Simulation summary

Q: What does DFT (r2SCAN) give for the (110) surface of VPd2Au2 in I4/mmm (7.8 Å film)?
A: The N(E) within ~0.2 eV of EF is 0.658 states/eV per atom.

Task: estimate the hybrid DFT (HSE06) result for the tetragonal Ca-Zr-Zn compound CaZr4Zn5(110) surface in P4/mmm (4.7 Å film).
Answer: N(E) within ~0.2 eV of EF 0.730 states/eV per atom

Task: estimate the DFT (r2SCAN) result for rhombohedral Co-Pd-Ni compound Co2PdNi4 in R-3m.
Answer: N(E) within ~0.2 eV of EF 1.147 states/eV per atom, spin polarisation in the vicinity of the Fermi level -74.70 % and largest local magnetic moment (spin contribution) 2.026 Bohr magnetons

Q: What does DFT (r2SCAN) give for a (001)-oriented surface of monoclinic barium platinum phosphide (Ba4PtP) in C2/c (12.7 Å film)?
A: The N(E) within ~0.2 eV of EF is 0.848 states/eV per atom.

Q: What does r2SCAN-L give for hexagonal La-Pt-Pd-In compound LaPtPdIn in P6_3mc?
A: The N(E) within ~0.2 eV of EF is 0.534 states/eV per atom.

Q: What does hybrid DFT (HSE06) give for the orthorhombic Sr-Ca-Au compound Sr2CaAu(010) surface in Pnma (15.5 Å film)?
A: The N(E) within ~0.2 eV of EF is 0.775 states/eV per atom.

Q: What does DFT-PBEsol give for a (110) film of CoPt2Cu (about 8 Å thick)?
A: The N(E) within ~0.2 eV of EF is 1.047 states/eV per atom, the spin polarisation in the vicinity of the Fermi level is -47.59 % and the largest local magnetic moment (spin contribution) is 2.104 Bohr magnetons.

Q: What does vdW-DF2 give for orthorhombic lanthanum rhodium germanide (LaRhGe2) in Cmcm?
A: The N(E) within ~0.2 eV of EF is 0.529 states/eV per atom.

Q: What does rev-vdW-DF2 give for the (11-20) surface of NbAu2 in P6/mmm (9.2 Å film)?
A: The N(E) within ~0.2 eV of EF is 1.006 states/eV per atom.

Q: What does DFT-PBEsol give for the tetragonal Mn-Fe-Co compound Mn2FeCo(100) surface in I4/mmm (3.4 Å film) (remark: doubtful)?
A: The N(E) within ~0.2 eV of EF is 1.336 states/eV per atom, the spin polarisation in the vicinity of the Fermi level is -24.92 % and the largest local magnetic moment (spin contribution) is 3.423 Bohr magnetons.

Task: estimate the DFT-PBEsol result for the tetragonal CuPdSrAsSb(100) surface in P4/nmm (6.8 Å film) (remark: doubtful).
Answer: N(E) within ~0.2 eV of EF 0.579 states/eV per atom

Q: What does DFT-PBEsol give for a (100)-oriented surface of monoclinic indium telluride (In2Te) in C2/m (12.5 Å film)?
A: The N(E) within ~0.2 eV of EF is 0.256 states/eV per atom.

Q: What does r2SCAN+rVV10 give for the tetragonal V-Mn-Ru compound V5MnRu4(110) surface in P4/mmm (8.3 Å film)?
A: The N(E) within ~0.2 eV of EF is 0.856 states/eV per atom.

Q: What does hybrid DFT (HSE06) give for the tetragonal Ta-Ni compound Ta2Ni3(100) surface in P4/nmm (6.3 Å film)?
A: The N(E) within ~0.2 eV of EF is 0.587 states/eV per atom.

Q: What does HSEsol give for a (001)-oriented surface of orthorhombic hafnium cobalt silicide (HfCoSi2) in Cmcm (5.8 Å film)?
A: The N(E) within ~0.2 eV of EF is 0.379 states/eV per atom.

Task: estimate the HSEsol+SOC result for a thin film exposing the (101) face of Ca-Pt-Au compound Ca4PtAu (about 12 Å thick ({111} on the underlying cubic axes), with Sr for the outermost Ca).
Answer: N(E) within ~0.2 eV of EF 0.285 states/eV per atom

Q: What does DFT-PBEsol give for the hexagonal Mg-Pd compound Mg3Pd(11-20) surface in P6_3/mmc (9.2 Å film) (remark: doubtful)?
A: The N(E) within ~0.2 eV of EF is 0.516 states/eV per atom.

Task: estimate the optB88-vdW result for the monoclinic Ru-Rh-Pt compound Ru2Rh3Pt4(100) surface in C2/m (10.9 Å film).
Answer: N(E) within ~0.2 eV of EF 1.489 states/eV per atom

Task: estimate the hybrid DFT (HSE06) result for the monoclinic Hf-In compound Hf5In2(100) surface in C2/m (18.9 Å film).
Answer: N(E) within ~0.2 eV of EF 0.589 states/eV per atom

Q: What does vdW-DF-C09 give for a (100) film of Sc2Au2Zn3 (about 9 Å thick (on the ordered crystal's own axes), with Pt for the outermost Au)?
A: The N(E) within ~0.2 eV of EF is 0.550 states/eV per atom.

Q: What does hybrid DFT (HSE06) give for a thin film exposing the (010) face of W-Pt-Ni compound WPt3Ni (about 14 Å thick (on the ordered crystal's own axes), with Ir for the outermost Pt)?
A: The N(E) within ~0.2 eV of EF is 0.548 states/eV per atom.

Q: What does HSE12s give for the tetragonal Sc-Au-Cu compound Sc3Au2Cu(101) surface in P4/mmm (12.6 Å film)?
A: The N(E) within ~0.2 eV of EF is 0.462 states/eV per atom.

Task: estimate the LDA (VWN) result for the tetragonal Au-Al compound AuAl(101) surface in P4/nmm (8.8 Å film).
Answer: N(E) within ~0.2 eV of EF 0.399 states/eV per atom

Q: What does r2SCAN+SOC give for the (110) surface of AgCu2GaS4 in Pmn21 (9.7 Å film)?
A: The N(E) within ~0.2 eV of EF is 0.671 states/eV per atom.

Task: estimate the TM result for tetragonal calcium rhodium silicide (CaRhSi) in P4/nmm.
Answer: N(E) within ~0.2 eV of EF 0.480 states/eV per atom

Q: What does DFT-PBEsol give for the (110) surface of WMo2Cr in P4mm (6.5 Å film)?
A: The N(E) within ~0.2 eV of EF is 0.867 states/eV per atom.

Task: estimate the hybrid DFT (HSE06) result for cubic copper aluminum germanide (CuAlGe) in F-43m.
Answer: N(E) within ~0.2 eV of EF 0.216 states/eV per atom and ⟨vF⟩ 11.25 10⁵ m/s

Q: What does DFT-PBEsol give for a thin film exposing the (010) face of iron cobalt silicide (FeCoSi) (about 7 Å thick)?
A: The N(E) within ~0.2 eV of EF is 0.830 states/eV per atom, the spin polarisation in the vicinity of the Fermi level is -29.18 % and the largest local magnetic moment (spin contribution) is 2.406 Bohr magnetons.

Q: What does hybrid DFT (HSE06) give for the monoclinic Mn-Co-Pd compound MnCo4Pd(110) surface in P2/m (6.6 Å film)?
A: The N(E) within ~0.2 eV of EF is 0.236 states/eV per atom, the spin polarisation in the vicinity of the Fermi level is -1.90 % and the largest local magnetic moment (spin contribution) is 4.228 Bohr magnetons.

Q: What does DFT (r2SCAN) give for the hexagonal Y-Fe-Co compound Y2FeCo3(10-10) surface in P6_3/mmc (4.4 Å film)?
A: The N(E) within ~0.2 eV of EF is 0.865 states/eV per atom, the spin polarisation in the vicinity of the Fermi level is -53.79 % and the largest local magnetic moment (spin contribution) is 2.811 Bohr magnetons.

Task: estimate the DFT (r2SCAN) result for orthorhombic Ir-Ni compound Ir2Ni in Immm.
Answer: N(E) within ~0.2 eV of EF 1.053 states/eV per atom and ⟨vF⟩ 3.809 10⁵ m/s

Task: estimate the DFT (LDA) result for a thin film exposing the (10-10) face of titanium copper telluride (Ti6CuTe2) (about 12 Å thick (on the ordered crystal's own axes)) (remark: doubtful: the cells may be in different spin or electronic states, so their differences needn't come from the stated change).
Answer: N(E) within ~0.2 eV of EF 1.431 states/eV per atom